DFT results

r²SCAN run on V₂P₅ in Pnma finished: Drude plasma frequency = 1.88 eV, root mean square (RMS) electron velocity on the Fermi surface = 2.20 ×10⁵ m/s, ρ_0λ product = 32.0 ×10⁻¹⁶ Ω m², smallest intraband plasma frequency = 1.63 eV, maximum plasma frequency = 2.19 eV, best-axis ρλ = 24.6 ×10⁻¹⁶ Ω m²